First-principles data

SiGe (001)–VSi2 interface by r2SCAN with HSE06 band edges => n-type barrier height 0.72 eV, p-type barrier height 0.31 eV
Na (110)/fluorite-structured BaF2 (111) interface by r2SCAN+rVV10 => interface spacing 2.47 Å
P6_3/mmc NiSb (0001) deposited on Fm-3m TmN (100) by r2SCAN+rVV10 => minimum interfacial distance 1.90 Å, potential step due to the interface dipole 1.42 eV
3C-SiC (110)–Pt3Zn interface by r2SCAN with HSE06 band edges (remark: this method failed its lab check) => n-type barrier height 0.60 eV, p-type barrier height 1.62 eV
Pmn2_1 Cu2ZnSiS4 (010) deposited on Fm-3m PbS (111) by r2SCAN+rVV10 => separation work 0.24 J m⁻², minimum interfacial distance 3.20 Å, potential step due to the interface dipole 0.11 eV
F-43m AlAs (110) deposited on Fd-3m Ge (110) by r2SCAN+rVV10 with dielectric-dependent hybrid r2SCAN band edges => valence band step from Ge to AlAs -1.36 eV; vs lab value: the interface of Ge with AlAs: valence band offset = 0.93 eV (Ge's edge is the higher, 300 K)
4H-SiC/Zn0.9Zr0.1O1.1 interface by r2SCAN with hybrid band edges (remark: a learned potential made the glass) => valence band offset (barrier for holes from 4H-SiC into Zn0.9Zr0.1O1.1) 1.702 eV
Si (111)–Zr2Si interface, with interfacial H by r²SCAN => areal energy density of the interface 0.59 J m⁻²
InAs0.4375P0.5625/In0.75Al0.25P interface, pseudomorphic on InP(001) by HSE06+SOC => conduction band step from InAs0.4375P0.5625 to In0.75Al0.25P 0.533 eV, valence band step from In0.75Al0.25P to InAs0.4375P0.5625 0.330 eV, calculated band gap Eg of InAs0.4375P0.5625 0.896 eV, calculated band gap Eg of In0.75Al0.25P 1.759 eV
4H-SiC (000-1)–NiGe interface by r²SCAN => areal energy density of the interface 1.72 J m⁻²
β-Ga2O3 (010)–TiSi interface by r2SCAN with HSE06 band edges (remark: this method failed its lab check) => n-type barrier height 0.10 eV, p-type barrier height 4.09 eV
β-Ga2O3 (100)–Mg2Er interface by r²SCAN => areal energy density of the interface -6.08 J m⁻²
Ir (111)/antifluorite-structured Li2O (110) interface by r2SCAN+rVV10 => interface spacing 2.40 Å
I4_1/amd TiO2 (112) deposited on Pa-3 PtP2 (110) by r2SCAN+rVV10 with HSE06 band edges => valence band step from PtP2 to TiO2 -2.66 eV, conduction band step from PtP2 to TiO2 -0.82 eV
I4/mmm Sr4As2O (110) deposited on C2/c LaNbO4 (22-1) by r2SCAN+rVV10 with HSE06 band edges => valence band step from LaNbO4 to Sr4As2O 4.25 eV, conduction band step from LaNbO4 to Sr4As2O 0.74 eV
I4/mmm BaO2(001) on P63/m Si3N4(10-10) by r2SCAN+rVV10 => separation work 1.89 J m⁻², minimum interfacial distance 1.57 Å, potential step due to the interface dipole -2.31 eV
Pm-3m SrTiO3 (100) deposited on I4/mmm OsAl2 (001) by r2SCAN+rVV10 => separation work 2.38 J m⁻², minimum interfacial distance 1.81 Å, potential step due to the interface dipole 0.35 eV
a-SiO2/largely crystalline HfO2 with a layer of (Cs,Mg)Ox, Cs:Mg = 75:25 by r2SCAN with HSE06's opening (remark: a learned potential made the glass) => calculated Eg(slab) 4.074 eV
P63/mmc Er(0001) on Ia-3 Gd2O3(110) by r2SCAN+rVV10 => minimum interfacial distance 2.11 Å, potential step due to the interface dipole 2.32 eV
AlGaN2 (10-10)–Au3Zn interface by r²SCAN => areal energy density of the interface 1.31 J m⁻²
R-3m RbLaSe2(10-14) on Pm-3m Ca3PN(110) by r2SCAN+rVV10 => separation work 0.49 J m⁻², minimum interfacial distance 2.90 Å, potential step due to the interface dipole 0.19 eV
P-3m1 Ti2O(0001) on R-3c Ga2O3(0001) by r2SCAN+rVV10 with HSE06 band edges (remark: this method failed a lab check: a barrier's change between two metals on one substrate) => n-type barrier height 0.26 eV, p-type barrier height 4.38 eV
Pna2_1 BiInO3 (110) deposited on I-43m Li3NbO4 (100) by r2SCAN+rVV10 => separation work 0.56 J m⁻², minimum interfacial distance 1.93 Å, potential step due to the interface dipole -0.10 eV
4H-SiC/Si0.9Y0.1O1.95 interface by r²SCAN (remark: a learned potential made the glass) => insulator density 2.461 g cm⁻³, optical permittivity of the dielectric 2.251